Cu<sub>2</sub>HgSnSe<sub>2</sub>Te<sub>2</sub> (space group Fmm2) | DFT (r2SCAN) | average volume per atom 27.4 Å^3/atom
AgCu<sub>5</sub> (space group P4/mmm), at 20 GPa | EAM (force field) | average volume per atom 11.4 Å^3/atom
Ga<sub>2</sub>CO (space group I-42d) | DFT-PBEsol | Debye temperature Θ<sub>D</sub> from the average sound velocity 525.5 K
NiSbAs (space group P2<sub>1</sub>/c) | DFT-PBEsol | E<sub>f</sub> -0.26 eV per atom
SnSTe (space group R-3m) | r2SCAN+D3(BJ) | average volume per atom 27.4 Å^3/atom
MgIn2HfO6 (space group R3) | DFT-PBEsol | average volume per atom 12.1 Å^3/atom
Hg<sub>2</sub>Zn<sub>3</sub>Se<sub>4</sub>Te (space group R3m), -1% biaxial strain in the (0001) plane | hybrid DFT (HSE06) | calculated bandgap 0.62 eV
sodium thioantimonate (Na<sub>3</sub>SbS<sub>4</sub>) (space group P-43m) | DFT-PBEsol (remark: without LO-TO splitting) | maximum zone-center phonon frequency (no LO-TO splitting) 357 cm^-1